First-principles data

Rb2TlCl5 (I4mm, #107) / AM05 / hole effective mass mh* harmonically averaged over directions 2.076 m₀ / median energy of optical transitions 8.188 eV
Ti6Tl2O (Fm-3m, #225) / SevenNet-0 (machine-learned potential) / softest optical mode frequency at q = 0 (negative if unstable) 75.62 cm-1
NaAuTe (P6_3/mmc, #194) / PBEsol / stiffness matrix element C44 6.13 GPa / Hill-averaged Poisson ratio 0.337 / vL (polycrystal) 2.698 km s⁻¹ / transverse elastic wave velocity in the polycrystal 1.336 km s⁻¹ / Debye temperature from elastic constants 150.4 K
V2TiZr2N5 (R3m), -0.75% uniaxial strain along [0001] / SG4 / average volume per atom 9.9 A^3/atom
Zr4Cu3Ni5Sn4 (P-43m), on the lattice of Zr4Ni5Ag3Sn4 / optB88-vdW / DOS near EF (about ±0.4 eV) 0.385 states/eV per atom
SrPbBi4O8 (Cm, #8) / r²SCAN+D3(BJ) / mean bond length between the Pb site and its 7 nearest neighbours 2.661 angstrom
tetragonal TiRh, uniaxially strained by +3% along [001] / r²SCAN (remark: doubtful: the average over energy may be far from the value at the Fermi level itself, and can even change the other way) / DOS near EF (about ±0.2 eV) 1.128 states/eV per atom
Pb3Zn5S6Te2 (P3m1) / PET-OMAD-S (machine-learned potential) / average volume per atom 26.2 A^3/atom
TiPt3Cu2 (Cmmm, #65) / r²SCAN+SOC / DOS near EF (about ±0.2 eV) 0.373 states/eV per atom
FeCSi (C2/m, #12), at the lattice parameters of FeBSi / r²SCAN / DOS near EF (about ±0.2 eV) 0.351 states/eV per atom / electron spin polarization in an energy window around EF -18.04 % / highest spin moment of any atom 1.625 Bohr magnetons
Zr2Ni3Si4 (P-3m1, #164) / PBEsol (remark: doubtful: the average over energy may be far from the value at the Fermi level itself, and can even change the other way) / DOS near EF (about ±0.2 eV) 0.441 states/eV per atom
TaNi3AlGa (Pmma, #51) / MACE-MPA-0 (machine-learned potential) / Voigt–Reuss–Hill shear modulus 66.92 GPa / modulus of elasticity (Hill average) 178.3 GPa / highest Gamma-point phonon wavenumber of the calculated cell 309.0 cm-1 / total energy with respect to the Pmmm-ordered phase 2.972 meV per atom / Hill-averaged Poisson ratio 0.332 / vL (polycrystal) 5.223 km s⁻¹